Calculated properties

Crystal & Space group & System & Method & Result \\
\hline
YPdCu & C2/m, No. 12 & - & r2SCAN & unscreened plasma energy of the conduction electrons 4.31 eV; unscreened plasma energy (minimum over polarisation directions) 3.92 eV; lowest plasmon energy 9.59 eV; plasmonic quality factor −ε$_{1}$/ε$_{2}$ at 633 nm 0.07; solar absorptance α$_{s}$ (opaque) 41 %; VLT (10 nm film) 29 % \\
K$_{4}$PoO$_{4}$ & P-1, No. 2 & - & r2SCAN & polonium electric field gradient (V$_{zz}$) -46.7 ×10²¹ V/m²; electric field gradient asymmetry η at the polonium nucleus 0.02 \\
Cs2CoFeS4 & Fddd & - & r2SCAN+rVV10 & magnetization M 0.12 Bohr magnetons per atom \\
Sr2Zn3AlSn4 & P-4m2 & - & r2SCAN & reflectance trough wavelength 720 nm; R at the reflectance dip 53 % \\
ZrTi$_{2}$Nb & P4/mmm, No. 123 & - & r2SCAN & unscreened plasma energy of the conduction electrons 3.68 eV; unscreened plasma energy (minimum over polarisation directions) 3.26 eV; lowest plasmon energy 9.53 eV; plasmonic quality factor −ε$_{1}$/ε$_{2}$ at 633 nm 0.14; solar absorptance α$_{s}$ (opaque) 40 %; VLT (10 nm film) 26 % \\
Mg$_{3}$RhIn$_{2}$ & Cmmm, No. 65 & - & r2SCAN & ratio of absorption cross-section to particle volume for a small sphere suspended in water at wavelengths of 400 to 700 nm 15 μm²/μm³; ratio of absorption cross-section to particle volume for a small sphere suspended in water at wavelengths of 700 to 1350 nm 2.6 μm²/μm³ \\
KHgScBr$_{6}$ & P-31c, No. 163 & - & r2SCAN+rVV10 & nearest-neighbour bond length d(Sc–Br) 2.66 Å; nearest-neighbour bond length d(Hg–Br) 2.81 Å; nearest-neighbour bond length d(K–Br) 3.22 Å \\
SbAsP$_{2}$ & Cm, No. 8 & - & r2SCAN+rVV10 & stiffness coefficient c$_{44}$ 51.6 GPa; stiffness coefficient c$_{55}$ 9.8 GPa; stiffness coefficient c$_{66}$ 16.6 GPa; stiffness coefficient c$_{15}$ -2.6 GPa; stiffness coefficient c$_{25}$ -2.5 GPa; stiffness coefficient c$_{35}$ 2.8 GPa \\
In$_{2}$SnSiP$_{4}$ & Fmm2, No. 42 & - & r2SCAN & heat of formation -0.15 eV atom⁻¹ \\
PaOsPO & P4/nmm, No. 129 & Mössbauer signal from 189Os nuclei & r2SCAN & δ(Os) relative to the ¹⁸⁹Ir source 0.28 mm/s \\
Sc$_{4}$GeP$_{2}$ & Cmcm, No. 63 & - & r2SCAN & log-log slope of magnetic moment versus volume 0.55; bulk modulus B 89.1 GPa \\
TiAgZn & P4/nmm, No. 129 & - & r2SCAN & ⟨q$_{Bader}$⟩(Ti) 0.49 e; ⟨q$_{Bader}$⟩(Ag) -0.14 e; ⟨q$_{Bader}$⟩(Zn) -0.35 e \\